First-principles data

r²SCAN gives trigonal Ru2RhAl3 [P-3m1, trigonal] a formation energy of -0.90 eV per atom.
HSE06+D3(BJ) predicts that a two-dimensional structure of monoclinic W2ReS3Se3 [Cm, monoclinic] (1 layer thick) (remark: doubtful: it includes the strain energy of another functional's geometry) has a formation energy of -0.46 eV per atom.
r2SCAN+SOC predicts that Sr2AuBi [Fm-3m] (remark: doubtful: it includes the strain energy of another functional's geometry) has a formation energy of -0.96 eV per atom.
MS-B86bl gives TaVSn2Se8 [P-1] (remark: doubtful: it includes the strain energy of another functional's geometry) a formation energy of -0.45 eV per atom.
HSE06 predicts that tetragonal MgYAu2 [P4/mmm, tetragonal] (remark: doubtful: it includes the strain energy of another functional's geometry) has a formation energy of -0.74 eV per atom.
r²SCAN predicts that KAuS3 [C2/c] has a formation energy of -0.55 eV per atom.
HSE06 gives orthorhombic CaZnSn [Pnma, orthorhombic] (remark: doubtful: it includes the strain energy of another functional's geometry) a formation energy of -0.53 eV per atom.
Measurements on NiSb2 (ε, Pnnm) find a formation enthalpy of -74.1 kJ/mol. PBEsol gives cubic NiSb2 [Pa-3, cubic] a formation energy of -0.21 eV per atom.